When Ga$_3$Ni$_{13}$Ho$_6$ in Cmcm is calculated with r2SCAN, the formation energy is -0.52 eV/atom.
When In2Ga2V2O11 in P321 is calculated with r2SCAN+rVV10, the total magnetic moment per atom is 0.00 μB per atom.
We ran r2SCAN+rVV10 on ZnNi$_2$Sr$_2$ in P$\bar{3}$m1 and found that its ⟨γ⟩_Wulff is 0.69 J/m², its surface area fraction of the dominant form on the equilibrium crystal shape is 45 %, its flatness of the equilibrium crystal shape is 2.09, its elongation ratio of the Wulff shape is 1, its Wadell sphericity of the Wulff polyhedron is 0.85 and its formation energy E$_f$ of 5 nm NPs is 0.023 eV/atom.
We ran r2SCAN+rVV10 on Pd$_8$Rh$_4$Li$_4$Ge$_3$Si$_3$ in C2/m and found that its formation energy is -0.67 eV/atom.
We ran r2SCAN on BeMn$_{16}$Ca$_7$As$_{16}$ in Pm and found that its crystallographic density D$_x$ is 4.60 g/cm^3, its energy above the convex hull of competing phases is 34 meV atom⁻¹ and its cohesive energy (E$_{coh}$) is 3.72 eV/atom.
When PbBi2O4 in R-3m is calculated with optB86b-vdW, the crystallographic density D$_x$ is 8.32 g/cm^3 and the energy above the convex hull of competing phases is 113 meV atom⁻¹.
When Al$_2$OsFeTa$_2$ in P2$_1$/m is calculated with r2SCAN, the formation energy is -0.41 eV/atom.
We ran r2SCAN on Ca2AuC8 in C2/m and found that its total magnetic moment per atom is 0.00 μB per atom.
We ran r2SCAN+U on a neutral O vacancy in Ba3NiO4 in R-3 (O-rich) and found that its defect formation energy is 4.02 eV.
We ran r2SCAN on Nb10Zn2C7 in Pm and found that its total magnetic moment per atom is 0.00 μB per atom.
When ZnBe$_2$Ba$_3$Si$_3$ in P$\bar{6}$2m is calculated with r2SCAN, the formation energy is -0.31 eV/atom.
We ran r2SCANh on Zn$_2$PN$_3$ in Cmc2$_1$ and found that its formation energy is -0.57 eV/atom.
When HfW2O6 in Pbcn is calculated with r2SCAN, the calculated energy gap is 0.00 eV.
When Cu$_2$RuNi$_9$ in P$\bar{3}$m1 is calculated with r2SCAN, the formation energy is 0.06 eV/atom.
We ran r2SCAN on Zn$_8$Li$_{10}$N$_9$ in P31m and found that its average volume per atom is 9.5 Å^3/atom.
We ran r2SCAN on the BeTiSi (111) surface in Pnma and found that its surface energy is 2.27 J/m².
We ran r2SCAN on the (001) surface of NaLaMgTeO6 in P21 and found that its surface energy is 0.98 J/m².
We ran r2SCAN on Cu at infinite dilution in RuCo$_3$Ta$_2$ in P6$_3$/mmc and found that its Cu solution energy E$_{sol}$ is 0.22 eV, its solution enthalpy ΔH$_{sol}$ of Cu at the solid solubility limit is 0.22 eV, its lattice volume change per dissolved copper atom is -3.0 Å3 and its solution enthalpy difference (at saturation minus from the element) is 0.00 eV.
When Ta$_4$Zr$_4$C$_7$ in I4/mmm is calculated with r2SCAN, the shear modulus of elasticity is 177 GPa and the Young modulus is 432 GPa.
We ran r2SCAN on CoY in P6$_3$/mmc and found that its crystallographic density D$_x$ is 5.36 g/cm^3, its energy above the convex hull of competing phases is -20 meV atom⁻¹, its cohesive energy (E$_{coh}$) is 4.54 eV/atom and its electronic DOS g(E$_F$) is 0.55 per eV per atom.
We ran DD-RSH-CAM with spin-orbit coupling on GaScO$_3$ in C2/m and found that its calculated difference between the lowest direct and fundamental band gaps (E$_{dir}$ − E$_g$) in DD-RSH-CAM is 0.00 eV.
When Fe$_{11}$Si$_5$ in Pm$\bar{3}$m is calculated with r2SCAN (remark: the magnetic order is undecided), the maximum local magnetic moment is 2.81 μ_B, the saturation magnetization is 1.09 T, the abs((N_↑ − N_↓)/(N_↑ + N_↓)) at E$_F$ is 39 % and the FM stabilisation energy against the most favourable competing order is 14 meV per magnetic atom.
We ran r2SCAN on MoB6O12 in R-3 and found that its calculated smallest direct gap is 3.03 eV.
We ran r2SCAN+rVV10, against HSE06's band edges on P on S's site in Cs2HfS4 in Pbca and found that its donor transition level below the conduction band minimum is 2.87 eV, its acceptor CTL w.r.t. VBM is 1.65 eV, its deepest defect transition level, from the nearer of the VBM and CBM is 1.47 eV, its acceptor-related emission peak energy is 1.17 eV and its defect capture barrier E$_b$ (classical) is 0.71 eV.